Within r2SCAN+rVV10, BaEuMgSb2 [Cmc2_1] is found to have a shear modulus of 23.4 GPa, a Young's modulus of 57.7 GPa, a Poisson ratio of 0.23, a density of 5.43 g/cm³, a hydrostatic bulk modulus of 34.0 GPa and a universal anisotropy index of 0.72.

Within r2SCAN+rVV10, C12H12AlCl2N [P2_1] is found to have a shear modulus of 4.8 GPa, a Young's modulus of 12.6 GPa, a Poisson ratio of 0.31, a density of 1.45 g/cm³, a hydrostatic bulk modulus of 10.6 GPa and a universal anisotropy index of 2.2.